Simulation summary

- amorphous InGaZnO₄ with 6.9 OH groups per square nanometer, reaction O-H* + O-BCl2* → (O)2BCl* + HCl (later ligand exchange; following O-H* + BCl3 → O-BCl2* + HCl; the grafted B is bonded to one O and one OH of the surface), surface supercell of 1.16 nm²: r2SCAN+rVV10 (remark: one patch of a glass that a learned potential made; the initial surface has a lower form) ΔE_ZPE of the reaction, with the products at infinite separation -0.14 eV
- vacant tungsten site in free-standing monolayer WSe₂ (2H polytype) with both in-plane lattice constants expanded by 4%: r2SCAN+rVV10 + SOC (remark: such values missed their lab check) charge-state transition level (-/2-) referenced to the VBM 1.43 eV, charge-state transition level (-/2-) under the CBM -0.47 eV, (-1/-2) transition level referenced to vacuum -3.83 eV
- La,Y-codoped m-HfO₂ (P21/c), 6.25% La and 6.25% Y per cation site, compensating V_O on 3.12% of O sites, cell and ions relaxed to zero stress, single Hf₂₈La₂Y₂O₆₂ SQS cell: LDA (remark: not checked against measurements) direction-averaged optical permittivity 4.91
- aqueous reaction in which the HO₂⁻ anion oxidizes the germanium–silicon bond of the SiGe model cluster Ge(SiH₃)F₂-SiH₃, microsolvated by 3 additional H2O, c(etchant) = 1 mol/L, oxidation in multiple steps: ωB97M-V/SMD//B3LYP-D4 (remark: this method missed its lab check; the change with temperature is unreliable; ωB97M-V's barriers for Ge and SiGe are far above those from measured etch rates) activation free energy at 80 °C (largest rise from the reactants or any earlier minimum, on or off the pathway) 63.3 kJ mol⁻¹, log10 of the pseudo-first-order Eyring rate constant per bond in s⁻¹ at 80 °C and 1 mol/L etchant 3.5
- gas-phase reaction InCl3 → InCl2 + Cl: a collision-limit estimate on ωB97M-V//PBE0-D3(BJ) (remark: not checked against measurements) log10 of the upper limit to the high-pressure-limit rate constant (s⁻¹) at 200 °C -22.7, log10 of the upper limit to the high-pressure-limit rate constant (s⁻¹) at 300 °C -15.7, log10 of the upper limit to the high-pressure-limit rate constant (s⁻¹) at 400 °C -10.8
- gas-phase oxidative addition Ir(acac)(cod) + NH3 → IrH(acac)(NH2)(cod), acac: acetylacetonate, cod: 1,5-cyclooctadiene: transition-state theory with Eckart tunneling on PBE0-D3(BJ)//ωB97X-D3(BJ) (remark: the same calculation in ωB97M-V missed its lab check on rates; may be far slower at low pressure) log₁₀[k∞(100 °C)/(cm³ molec⁻¹ s⁻¹)] -32.0, log₁₀[k∞(200 °C)/(cm³ molec⁻¹ s⁻¹)] -28.1, log₁₀[k∞(300 °C)/(cm³ molec⁻¹ s⁻¹)] -25.5, log₁₀[k∞(400 °C)/(cm³ molec⁻¹ s⁻¹)] -23.6
- near-interface O vacancy at Al₂O₃ on cation-terminated In₀.₅Ga₀.₅As(001), 2.0 Å into the amorphous Al2O3 from interface 1, the upper cation-terminated (001) face of In0.5Ga0.5As against Al2O3, total charge +1, reaction: H in the O vacancy → the vacancy + H on a nearby anion: HISS + transition-state theory with a kT/h prefactor (remark: one path at one site in one model; the products have a lower arrangement; not checked against measurements) log10 kr (s⁻¹, ZPE-corrected, T = 125 °C) 10.8, log10 kr (s⁻¹, ZPE-corrected, T = 400 °C) 11.9
- CuAu-I GaAlAs₂, silicon interstitial defect, ordered phase of the alloy, optimal growth conditions for incorporation, Si chemical potential 0 eV relative to its elemental reference: r2SCAN with HSE06 band edges (remark: a lower state may be missing; not checked against measurements) E_form at the VBM (q = +2) 2.26 eV, E_form at the VBM (q = +1) 3.32 eV, E_form at the VBM (q = 0) 4.05 eV, energy of defect formation with the Fermi level at the gap centre 4.05 eV
- gas-phase reaction As(tBu)Cl2 → AsCl2 + tBu: ωB97M(2)//PBE0-D3(BJ) bond dissociation enthalpy at 298 K 254.5 kJ mol⁻¹
- α-cristobalite SiO2(101) with 4.9 single silanols per nm², etch step (*O)Si(OH)3 + H3PO4(g) → *OH + Si(OH)3(OPO(OH)2)(g) (H3PO4 breaking the last Si-O back bond; once the site has reacted with 2 H2O), 1.63 nm² cell: HSE06-D3(BJ)//r2SCAN+rVV10 with a CCSD(T) cluster correction (remark: r2SCAN+rVV10 missed its lab check on barriers) activation energy Ea with respect to the adsorbed reactant state 2.00 eV, E(TS) − E(separated reactants) 0.66 eV
- cubic C1 Ta1 (No. 225), fluorine trapped by the carbon vacancy, F coordinated by 6 Ta and 12 C: PBEsol on rescaled r2SCAN geometries (remark: not checked against measurements) interstitial F–vacancy binding energy without zero-point correction (positive = attractive) 4.63 eV, F–vacancy binding energy (relative to interstitial F, positive for attraction, with r2SCAN ZPE correction) 4.66 eV
- gaseous LuMe, name: methyllutetium: B2GP-PLYP-D3(BJ)//ωB97X-D3(BJ) (remark: not checked against measurements) IE_v 6.41 eV, AIE 6.43 eV
- H₃PO₄-mediated Si–O bond hydrolysis in Si(OSiH₃)₂(OH)–OSiH₃ (SiO₂ cluster model) in water, associative pathway, 3 additional explicit waters, etchant concentration 1 mol/L: r2SCAN-D4/SMD//B3LYP-D4 (remark: this method missed its lab check; the change with temperature is unreliable) log10 of the pseudo-first-order Eyring rate constant per bond in s⁻¹ at 80 °C and 1 mol/L etchant 2.5, log10 of the pseudo-first-order Eyring rate constant per bond in s⁻¹ at 160 °C and 1 mol/L etchant 2.3
- gas-phase reaction CH3N(CH3)CH2CHCH2 → CH3N(CH3)CHCHCH2 + H: RPBE//PBE0-D3(BJ) (remark: not checked against measurements) molar enthalpy of reaction at 298 K 284.1 kJ mol⁻¹
- third intermediate in the aqueous cleavage of the Si-N bond of SiF3-N(SiH3)2 (a cluster model of silicon nitride) by acid hydrolysis with H3O⁺, 3 further explicit waters, etchant at 1 mol/L, associative path; at this point: adduct: B3LYP-D4/C-PCM internuclear distance of the scissile Si–N bond to the leaving group 1.971 Å, Si–O bond distance (new bond) 1.660 Å, ∠(new bond, bond to LG) 89 degrees
- layer of adsorbed CH₃O on Si-terminated C49 TiSi₂(021) (lattice parameters a < c < b), A = 1.36 nm²: rev-vdW-DF2 (remark: the surface itself rearranges; at best metastable in rev-vdW-DF2) work function for an areal density of 11.8 adsorbates per nm² 2.30 eV, average Bader charge per adsorbate at a coverage of 11.8 nm⁻² -0.83 e
- orthorhombic O2 Zr1 (No. 29), substitutional arsenic on the oxygen site, 4a site, nearest neighbours 3 Zr + 1 O, d_avg = 2.23 Å: r2SCAN with HSE06 band edges (remark: a charge may not be stable; this method missed its lab check on levels) zero-phonon energy for hole capture at a centre of charge -1 3.24 eV, lattice reorganization energy λ (h⁺ capture, initial q = -1) 0.81 eV, ⟨ħω⟩ (h⁺ capture, initial q = -1) 58 meV, lower limit on the Huang–Rhys factor for hole capture by a center of charge -1 14.0, crossing-point barrier for nonradiative multiphonon hole capture by the center in charge state -1 1.81 eV, luminescence band width at 300 K for capture of a hole by the defect with charge -1 0.57 eV
- orthorhombic Ca1 Cd1 Pd1 (No. 62), r²SCAN geometry, b < a < c setting: HSE06 average Fermi velocity 8.40 ×10⁵ m/s
- surface reaction Mo(NH₃)(CO)₂(ads) → Mo(CO)₂(ads) + NH₃(ads) on Mo/N-terminated β-Mo₂N(001): harmonic transition-state theory on RPBE//rev-vdW-DF2 (remark: the surface itself rearranges; the program warned about an electronic state) log₁₀(k_−1/s⁻¹), reverse step, per site with θ = 1 for each reacting adsorbate, T = 300 °C 4.9
- tetragonal La1 Si2 (No. 141), nitrogen interstitial defect: RPBE (remark: not checked against measurements) formation energy above that of the most favorable N site, at the La-rich extreme where the formation energy of a native defect falls to zero 0.21 eV, formation energy above that of the most favorable N site, at the Si-rich extreme where the formation energy of a native defect falls to zero 0.13 eV, formation energy above that of the most favorable N site, for chemical potentials at the middle of their allowed range 0.00 eV
- pseudomorphic Ni on Au(100), 3 monolayers: r2SCAN+rVV10 Φ 4.02 eV, d_min(first layer–Au_sub) 2.64 Å, mean Bader charge per first-layer atom 0.16 e, unsigned Hirshfeld spin moment per atom in the outermost layer 0.96 μ_B, first moment of the top layer's d-projected DOS relative to EF -1.69 eV
- the gas-phase dissociative ionization e⁻ + SiH(OEt) → Si(OEt) + H⁺ + 2 e⁻: r2SCAN-D4//ωB97X-D3(BJ) (remark: not checked against measurements) reaction threshold energy from thermochemistry at 0 K 16.64 eV
- clean AlAs(110), reaction Ga (adatom) + Al (top layer) → Ga (top layer) + Al (adatom) (an adatom's exchange into the top layer), 1.36 nm² cell: RPBE//r2SCAN+rVV10 (remark: not checked against measurements) energy barrier 1.35 eV, reverse barrier 0.73 eV
- Ru(0001), with a quarter layer of O in hcp hollows (2×2), Cl atom (bonded to Ti, and to Ru of the surface; one of 2 alike) of intact adsorbed TiCl4, coverage 0.99 per nm²: r2SCAN ΔSCF on r2SCAN+rVV10 geometries (remark: not checked against measurements; partly dissociated, with a bond stretched by over 18%; at best metastable, as a reacted form is lower; a bond of the surface opens) Cl 2p3/2 core-level shift (CLS) from Cl bound to Ti in gas-phase TiCl₄ after conversion to the vacuum scale by adding the adsorbate-free surface's work function -2.60 eV, initial-state component of the Cl 2p3/2 binding energy shift with respect to Cl bound to Ti in gaseous TiCl₄, vacuum-referenced by adding the adsorbate-free surface's work function -0.14 eV, electronic relaxation part of the work-function-corrected chlorine 2p3/2 XPS shift vs. Cl attached to Ti in TiCl₄ vapour (Φ of the adsorbate-free surface added) -2.46 eV
- hydroxylated m-HfO₂(1̄11) slab with 2.3 singly coordinated and 2.3 bridge-bonded OH groups per nm² of surface, Hf atom (in C7H12HfNO; bonded to O, N and 5 C, and to 2 O of the surface) of the adsorbed product of the step O-Hf(C5H5)(NMe2)2* + H2O → O-Hf(C5H5)(NMe2)(OH)* + HNMe2 (earlier: HfCp(NMe2)3 binds at O-H and loses NMe2 as HNMe2), adsorbed at a surface density of 0.76 × 10¹⁴ per cm²: PBEsol ΔSCF on r2SCAN+rVV10 geometries (remark: its lab check passed, but had no case like this; its calibration, in a metal, may not carry over; the product may have lower forms; less sure for a transition metal in a compound) Hf 4f7/2 binding energy (referenced to the vacuum level of the adsorbate-free surface, calibrated to one measured line) 20.91 eV
- anatase phase of SnO₂, relaxed to zero stress, I41/amd symmetry, referred to the ideal anatase cell with a ≤ b: LDA (remark: the same calculation in r2SCAN+rVV10 missed its lab check) frequency of the soft mode polarized along a 247 cm⁻¹, polar soft-mode frequency ωSM along b 247 cm⁻¹, soft-mode frequency along the c axis 443 cm⁻¹, a-axis soft-mode contribution normalized to the a-axis ionic dielectric constant 0.62, b-axis soft-mode contribution normalized to the b-axis ionic dielectric constant 0.62, soft-mode dielectric strength normalised to the sum over all polar phonons (E ∥ c) 1
- the gas-phase dissociative electron attachment e⁻ + Mo(NtBu)Cl → MoCl⁻ + NtBu: B2GP-PLYP-D3(BJ)//ωB97X-D3(BJ) (remark: not checked against measurements; a ground state's spin is unsure) reaction threshold energy from thermochemistry at 0 K 3.87 eV
- β-Si₃N₄(0001) with mixed OH/NH termination (6.0 and 6.0 groups per nm², respectively), tetrakis(dimethylamido)hafnium adsorbed on a full inhibitor layer of bis(dimethylamino)dimethylsilane (bound by SiMe2(NMe2)2 + H* → SiC4H12N* + C2H7N; 2.0 per nm²), supercell area of 1.50 nm²: transition-state theory on HSE06-D3(BJ)//r2SCAN+rVV10 (remark: not checked against measurements; the slab has a lower form; with estimated vibrations) log10 of the rate coefficient for molecular desorption in s⁻¹ at 150 °C 12.5
- tetragonal SnO₂ (P42/mnm) doped with 5.7×10²⁰ cm⁻³ Sb (2.08% of the Sn sites), neutral dopants arranged periodically, fixed undoped r2SCAN cell, without spin-orbit interaction: r2SCAN (remark: the same calculation in HSE06 missed its lab check) optical band gap widening of the undoped host with the same number of electrons in the rigid-band model 1.027 eV, m*_opt (undoped host, rigid bands, same electron concentration) 0.344 mₑ, bare plasma frequency ωp of the pristine host under rigid-band n-type doping to the same carrier density 1.52 eV
- one Ag atom on free-standing pristine monolayer 1H-WSe2, at 2% biaxial tension, where it lands: r2SCAN+rVV10 (remark: this method missed its lab check) perpendicular distance from the mid-plane of the sheet 3.76 Å
- the reaction SiH3SiH* → SiH3* + SiH* on Ni/Si-terminated NiSi(111): rev-vdW-DF2 (remark: not checked against measurements) reaction energy relative to isolated adsorbed species, without coadsorbate interactions -1.04 eV
- gas-phase EI fragmentation pathway MoO₂Br₂ + e⁻ → MoOBr₂ + O⁺ + 2e⁻: r2SCAN-D4//ωB97X-D3(BJ) (remark: not checked against measurements) reaction threshold energy from thermochemistry at 0 K 20.07 eV